Computed values

## Mg-Ni-Ru-Sn compound MgNiRuSn (space group F-43m)
r²SCAN results
elastic shear modulus: 63.0 GPa
elastic modulus (E): 166 GPa
Poisson ratio: 0.32
calculated density: 8.43 g/cm³
bulk modulus B: 153 GPa
A^U: 1.4

## C8H4N4S2 (space group P21/c)
r2SCAN+rVV10 results
computed direct gap E_g^dir: 1.95 eV

## CaMgRhIn3 (space group Pmma)
r²SCAN results
ΔE_f: -0.55 eV/atom

## CuF2 (copper(II) fluoride) (space group Cmmm)
r²SCAN results
effective DOS N_v (T = 300 K): 1.9e+20 cm^-3
valence-band separation E_v1 − E_v2 within the VBM spin channel: 0.46 eV

## Ni-Pd-Cu compound NiPd2Cu2 (space group C2/m)
r²SCAN results
minimum Cu–Cu interatomic distance: 2.56 angstrom
first-neighbor distance r(Ni–Pd): 2.57 angstrom

## C5H13ClN2O2 (space group P21)
r2SCAN+rVV10 results
first-neighbor distance r(H–N): 1.03 angstrom
first-neighbor distance r(C–H): 1.09 angstrom
first-neighbor distance r(C–O): 1.25 angstrom
first-neighbor distance r(H–Cl): 2.15 angstrom

## C14H20O3 (space group P-1)
r2SCAN+rVV10 results
electron effective mass in a direction tilted 3 degrees from the a axis: 7.3 m₀

## Ca5Co3Si4O16 (space group P-1)
r2SCAN+U results
net spin moment: 0.32 μB/atom

## barium copper sulfide (Ba2Cu2S3) (space group C2/m)
r2SCAN+rVV10 results
valence-band hole effective mass at an angle of 8° to a: 0.95 m₀
hole eff. mass (b direction): 1.0 m₀
hole effective mass m_h* at 8° from the (001) normal: 7.7 m₀

## Ni-Fe-Ga compound Ni2FeGa (space group Fm-3m)
r²SCAN results
calculated density: 8.68 g/cm³

## KO8S2V (space group R-3)
r2SCAN+U results
electron occupation of the 3p subshell per potassium atom: 6.0
centre of gravity of the occupied K 3p states with respect to the top of the valence band: -12.05 eV
electron occupation of the 3d subshell per vanadium atom: 3.0
centre of gravity of the occupied V 3d states with respect to the top of the valence band: -2.14 eV
electron occupation of the 3p subshell per sulfur atom: 1.2
centre of gravity of the occupied S 3p states with respect to the top of the valence band: -7.45 eV

## zinc iron chromium oxide (Zn2Fe3CrO8) (space group R-3m)
r2SCAN+U shifted to the HSE06 gap results
ordinary index n_o at 589 nm (E ⊥ c): 2.21
refractive index along the c axis at 589 nm: 2.23